Within r2SCAN+rVV10, YbBiCl6 (C2) is found to have an electron affinity of an isolated layer of 7.56 eV, a geometric thickness of one layer (without vdW radii) of 3.01 angstrom, an interlayer distance in the bulk crystal of 5.90 angstrom and a shortest distance between atoms in adjacent layers of 3.60 angstrom.
VS2 (No. 187) was studied in r2SCAN+rVV10, where its electron affinity of an isolated layer equals 5.82 eV, its single-layer total magnetization equals 1 μB per formula unit, its geometric thickness of one layer (without vdW radii) equals 2.96 angstrom, its layer strain upon isolation from the bulk equals 0.0 %, its interlayer distance in the bulk crystal equals 6.60 angstrom and its shortest distance between atoms in adjacent layers equals 3.64 angstrom.
C7H7LiO4 (No. 14) was studied in r2SCAN+rVV10, where its electron affinity of an isolated layer equals 1.98 eV, its geometric thickness of one layer (without vdW radii) equals 11.90 angstrom, its interlayer distance in the bulk crystal equals 12.11 angstrom and its shortest distance between atoms in adjacent layers equals 2.22 angstrom.
Within r2SCAN+rVV10, YGaTe3 (Ama2) is found to have an electron affinity of an isolated layer of 4.70 eV, a geometric thickness of one layer (without vdW radii) of 8.64 angstrom, an interlayer distance in the bulk crystal of 11.82 angstrom and a shortest distance between atoms in adjacent layers of 3.89 angstrom.
GaTeCl (No. 58) was studied in r2SCAN+rVV10, where its electron affinity of an isolated layer equals 4.10 eV, its geometric thickness of one layer (without vdW radii) equals 5.20 angstrom, its interlayer distance in the bulk crystal equals 7.20 angstrom and its shortest distance between atoms in adjacent layers equals 3.48 angstrom.
Ga2Te3 (C2/m) was studied in r2SCAN+rVV10, where its electron affinity of an isolated layer equals 4.33 eV, its geometric thickness of one layer (without vdW radii) equals 4.67 angstrom, its interlayer distance in the bulk crystal equals 7.19 angstrom and its shortest distance between atoms in adjacent layers equals 4.06 angstrom.
Within r2SCAN+rVV10, Bi2Sn2Te2S3 (No. 164) is found to have an electron affinity of an isolated layer of 4.50 eV, a geometric thickness of one layer (without vdW radii) of 13.64 angstrom, a layer strain upon isolation from the bulk of 0.0 %, an interlayer distance in the bulk crystal of 16.81 angstrom and a shortest distance between atoms in adjacent layers of 3.99 angstrom.
Within r2SCAN+rVV10, Li2PuBr6 (No. 162) is found to have an electron affinity of an isolated layer of 6.38 eV, a single-layer total magnetization of 4 μB per formula unit, a geometric thickness of one layer (without vdW radii) of 3.09 angstrom, a layer strain upon isolation from the bulk of 0.2 %, an interlayer distance in the bulk crystal of 6.26 angstrom and a shortest distance between atoms in adjacent layers of 3.90 angstrom.
Within r2SCAN+rVV10, SrBi2Te4 (No. 166) is found to have an electron affinity of an isolated layer of 4.33 eV, a geometric thickness of one layer (without vdW radii) of 11.45 angstrom, a layer strain upon isolation from the bulk of -0.4 %, an interlayer distance in the bulk crystal of 14.39 angstrom and a shortest distance between atoms in adjacent layers of 3.94 angstrom.
Within r2SCAN+U+rVV10, NiO2 (No. 166) is found to have an electron affinity of an isolated layer of 6.96 eV, a geometric thickness of one layer (without vdW radii) of 1.89 angstrom, a layer strain upon isolation from the bulk of 0.0 %, an interlayer distance in the bulk crystal of 4.81 angstrom and a shortest distance between atoms in adjacent layers of 2.91 angstrom.
Cu3(TeO3)2Br2 (No. 12) was studied in r2SCAN+rVV10, where its electron affinity of an isolated layer equals 4.98 eV, its geometric thickness of one layer (without vdW radii) equals 5.73 angstrom, its interlayer distance in the bulk crystal equals 7.74 angstrom and its shortest distance between atoms in adjacent layers equals 3.59 angstrom.
Gd2GeI2 (No. 164) was studied in r2SCAN+rVV10, where its electron affinity of an isolated layer equals 4.40 eV, its geometric thickness of one layer (without vdW radii) equals 7.19 angstrom, its layer strain upon isolation from the bulk equals 0.0 %, its interlayer distance in the bulk crystal equals 10.64 angstrom and its shortest distance between atoms in adjacent layers equals 4.25 angstrom.